Calculated properties

crystal & space group & case & theory & remark & result & experimental value \\
\hline
BeScSi (112) & I41md & - & r2SCAN meta-GGA & - & surface energy γ 1.6 J/m² & - \\
CoMnScSi2 & I-4m2 & - & r2SCAN meta-GGA & - & largest atomic magnetic moment 2.84 μB; magnetisation μ0M 0.59 T; magnitude of the spin polarisation P at the Fermi energy 57 %; E(lowest non-FM order) − E(FM) 27 meV per magnetic atom & - \\
Be68AuAg & P-6 & - & r2SCAN meta-GGA & - & net magnetization 0.0 μB/atom & - \\
Bi2Al10Mn7 & P4/nmm & - & r2SCAN meta-GGA & the magnetic order is undecided & net magnetization 0.0 μB/atom & - \\
Pb2MnO6 & P312 & - & a learned potential, on a structure that the potential relaxed and DFT didn't & - & mean atomic volume of the structure optimised with a machine-learned potential and not with DFT 11.87 A^3/atom; energy of formation ΔEf from a machine-learned interatomic potential at the geometry optimized with that potential rather than DFT -1.150 eV/atom; ML-potential decomposition energy (negative if stable, structure relaxed by the potential and not by DFT) 102 meV per atom & - \\
2H-CdI2 & P-3m1 & - & r²SCAN+D4 & - & mass density 5.53 g/cm³; energy above the convex hull of competing phases -80 meV per atom & density = 5.67 g/cm³ (α (C6)) \\
SnCuPdIr & F-43m & - & DFT (PBE) & - & net magnetization 0.0 μB/atom & - \\
Nd2NiPbSb & Pmm2 & (001) surface & RPBE & - & DFT (RPBE) adsorption energy for H* -0.19 eV; adsorption energy of CH3 calculated with the RPBE functional 0.99 eV; RPBE adsorption energy of H relative to that of CH3 -1.18 eV & - \\
PtLu & Cmcm & - & r2SCAN meta-GGA & - & cell volume per atom 21 A^3/atom & - \\
Mo2Y (100) & Fd-3m & - & DFT (PBE) & - & surface energy γ 2.0 J/m² & - \\
Pd(100) exposed to Au at a flux of 0.2 ML/s at 340 K & - & - & PBE barriers and bonds in kinetic Monte Carlo & - & log₁₀ of the island number density in cm⁻² 12.67; bare seed fraction at 1 ML 3.70 % & - \\
Pt2LuBa & P21/m & - & r2SCAN meta-GGA & - & cell volume per atom 25 A^3/atom & - \\
TlGaSiTe4 & I-4 & - & r2SCAN meta-GGA & - & theoretical min. direct gap 1.60 eV & - \\
ThBi2O4S & R-3m & - & r²SCAN+rVV10 & - & net magnetization 0.0 μB/atom & - \\
ruthenium (0001) with an overlayer of osmium (strain −0.4%, temperature 105 °C, pressure 5 Pa) & - & - & RPBE & counted from water less hydrogen & O adsorbate energy 0.03 eV & - \\
double perovskite ScBa2SbO6 & - & - & r2SCAN meta-GGA & - & incompressibility 154 GPa & - \\
TaMo7N12 & Cm & - & r2SCAN meta-GGA & - & cell volume per atom 10 A^3/atom & - \\
Pt2Si (100) & Fm-3m & - & DFT (PBE) & - & work function 5.0 eV & Pt2Si (I4/mmm): work function = 5.6 eV \\
orthorhombic Bi2SiO5 & Cmc21 & - & r2SCAN meta-GGA & - & theoretical bandgap 3.3 eV & - \\
Al4FeTc & F222 & - & r2SCAN meta-GGA & - & ΔEf -0.3 eV/atom & - \\
ZnCuAgBr4 & I-4 & - & r2SCAN meta-GGA & - & cell volume per atom 28 A^3/atom & - \\
pyrochlore Ti2Lu2O7 & Fd-3m & - & r2SCAN meta-GGA & - & theoretical bandgap 3.1 eV & - \\
Si: silicon with 1 C added and 3 Si removed, in charge state −2, structure eca23d & - & - & PBEsol & - & energy relative to the initial configuration -0.38 eV & - \\
ZnAg2Br4 & I-4 & - & r2SCAN meta-GGA & - & ΔEf -0.7 eV/atom & - \\
Be3BaO4 & R3 & - & r2SCAN meta-GGA & - & ΔEf -2.9 eV/atom & - \\
ThCaGe3 & Pmma & - & r2SCAN meta-GGA & - & net magnetization 0.0 μB/atom & - \\
NbO2Br & Pmn21 & - & HSE06 hybrid DFT & - & theoretical min. direct gap 3.09 eV & - \\
HgSb2O6 & P-31m & - & optB86b-vdW & - & mass density 7.39 g/cm³; energy above the convex hull of competing phases -14 meV per atom & - \\
Cs2SnO2 & Pnma & (001) surface & r²SCAN+rVV10 & - & surface energy γ 0.2 J/m² & - \\
ScNaK2Br6 & P21/c & - & HSE06 hybrid DFT & - & theoretical bandgap 4.8 eV & - \\
PtLuTb2 & Pnma & - & r2SCAN meta-GGA & 4f moments left out; the magnetic order is undecided & net magnetization 0.3 μB/atom & - \\
HF assisted by trifluoroacetic acid at T = 120 °C and P = 20000 Pa & - & - & PBE-D3 & the pressure is the additive's, beside 1,000 Pa of HF & transition-state energy with the helper on nitride -0.64 eV; fraction of the nitride etch rate due to the additive 1; energy of the helper-assisted saddle point on oxide 0.03 eV; log₁₀ of the etch rate R_nitride in nm·min⁻¹ 2.79; log10 of the selectivity toward nitride 8.24 & - \\